DFT results

HISS run on intermetallic Lu3Co2Zn [#123] finished: magnetic moment per atom = 0.20 μB/atom
PBEsol run on thallium sodium samarium chloride (Tl2NaSmCl6) [#225] finished: magnetic moment per atom = 0.50 μB/atom
PBEsol run on ZrFe2In [P4/mmm] finished: magnetic moment per atom = 0.24 μB/atom
HISS run on Cu2Ag2EuBaGe4 [#21], under uniaxial strain of -1% in the [001] direction finished: magnetic moment per atom = 0.70 μB/atom
N12 run on intermetallic PuNi3 [#166] finished: magnetic moment per atom = 1.19 μB/atom
r2SCAN run on calcium nickel oxide (Ca2NiO4) [#139], opposite spins on successive (110) layers finished: magnetic moment per atom = 0.00 μB/atom
LDA run on CoNi4Au3 [Cmmm] finished: magnetic moment per atom = 0.47 μB/atom
MS-PBEl run on plutonium iridium silicide (PuIr2Si2) [#129] (remark: not the ground state) finished: magnetic moment per atom = 1.00 μB/atom
mBEEF run on intermetallic Co4Cu3 [#139] finished: magnetic moment per atom = 0.99 μB/atom
PBEsol run on intermetallic PtCo2PdNi4 [#47], uniaxial strain ∥ [100]: +1%, transverse dimensions constant finished: magnetic moment per atom = 0.89 μB/atom
PBEsol run on intermetallic NbMoGa6 [#123], cell parameters taken from NbMoAl6 finished: magnetic moment per atom = 0.07 μB/atom
HSE06 run on intermetallic Co6PtNi [#12], under uniaxial strain of -1.2% in the [100] direction finished: magnetic moment per atom = 1.63 μB/atom